1. pristine W(110), reaction HfCl4 → HfCl3* + Cl* at a full inhibitor layer of 1,2-ethanedithiol (bound by ethanedithiol → C2H5S2* + ½ H2; 3.4 per nm²), less one molecule per cell,, surface cell area 1.48 nm²: rev-vdW-DF2//r2SCAN+rVV10 (remark: not checked against measurements; an unconfirmed saddle) TS energy relative to separated reactants -1.98 eV, activation barrier relative to the adsorbed state 0.35 eV, inhibitor-induced shift in transition-state energy (inhibited minus uninhibited surface, each at its best site) 0.64 eV
2. clean TiN(100) surface, reaction [C3H4F3S]* + MoCl5 → Cl* + [C3H4F3S]MoCl4 at a full inhibitor layer of CF3C2H4SH (bound by CF3C2H4SH → C3H4SF3* + ½ H2; 5.6 per nm²), less one molecule per cell,, surface cell area 1.78 nm²: rev-vdW-DF2//r2SCAN+rVV10 (remark: not checked against measurements; from a constrained structure, not a true saddle; the top may be a constrained point on the way into the layer) TS energy relative to separated reactants 1.02 eV
3. pristine Cu(111), reaction Co(CO)3(NO) → Co(CO)3* + NO* at a full inhibitor layer of aniline (bound by aniline → C6H6N* + ½ H2; 5.4 per nm²), surface cell area 1.48 nm²: r2SCAN+rVV10 (remark: not checked against measurements; a structure isn't fully relaxed; a surface atom is drawn up, over an unknown barrier; from a constrained structure, not a true saddle) TS energy relative to separated reactants 5.38 eV, activation barrier relative to the adsorbed state 5.67 eV, inhibitor-induced shift in transition-state energy (inhibited minus uninhibited surface, each at its best site) 6.14 eV
4. aminated (001) facet of monoclinic HfO2 with bridge sites occupied by NH2 at 3.8 groups/nm² and OH at 3.8 groups/nm², reaction [C6H5N]H* + HfCl4 → [C6H5N]HfCl3* + HCl at a full inhibitor layer of aniline (bound by aniline + NH2* → C6H6N* + NH3; 3.8 per nm²), less one molecule per cell,, surface cell area 1.06 nm²: ωB97M-V//r2SCAN+rVV10 (remark: not checked against measurements; from a constrained structure, not a true saddle; the slab has a lower form; the true top may be higher) TS energy relative to separated reactants -0.78 eV, activation barrier relative to the adsorbed state 1.59 eV
5. pristine Ru(0001), reaction Ru(tmm)(CO)3 → Ru(tmm)(CO)2* + CO* (Ru(tmm)(CO)3 = tricarbonyl(trimethylenemethane)ruthenium) at a full inhibitor layer of diethyl disulfide (bound by Et2S2 → 2 C2H5S*; 2.5 per nm²), surface cell area 1.57 nm²: optB88-vdW//r2SCAN+rVV10 (remark: not checked against measurements; from a constrained structure, not a true saddle; the inhibitors move aside, over an unknown barrier; the top may be a constrained point on the way into the layer) TS energy relative to separated reactants 0.52 eV, inhibitor-induced shift in transition-state energy (inhibited minus uninhibited surface, each at its best site) 3.67 eV
6. amorphous SiO2 with 4.1 OH/nm², reaction O-H* + Ir(MeCp)(chd) → O-Ir(chd)* + MeCpH (Ir(MeCp)(chd) = (1,3-cyclohexadiene)(methylcyclopentadienyl)iridium) at a full inhibitor layer of (dimethylamino)trimethylsilane (bound by SiMe3(NMe2) + H* → SiC3H9* + C2H7N; 2.8 per nm²), surface cell area 1.45 nm²: optB88-vdW//r2SCAN+rVV10 (remark: not checked against measurements; from a constrained structure, not a true saddle; one patch of a glass that a learned potential made; the slab has a lower form) TS energy relative to separated reactants 3.08 eV, activation barrier relative to the adsorbed state 3.92 eV, inhibitor-induced shift in transition-state energy (inhibited minus uninhibited surface, each at its best site) 2.71 eV
7. bare Mo(110), reaction Si(OH)(OtBu)3 → Si(OH)(OtBu)2* + OtBu* (Si(OH)(OtBu)3 = tris(tert-butoxy)(hydroxy)silane) at a full inhibitor layer of butanethiol (bound by BuSH → C4H9S* + ½ H2; 5.9 per nm²), 1.54 nm² cell: rev-vdW-DF2//r2SCAN+rVV10 (remark: not checked against measurements; a structure isn't fully relaxed; a surface atom is drawn up, over an unknown barrier; from a constrained structure, not a true saddle) TS energy relative to separated reactants 9.86 eV, activation barrier relative to the adsorbed state 10.42 eV, inhibitor-induced shift in transition-state energy (inhibited minus uninhibited surface, each at its best site) 11.26 eV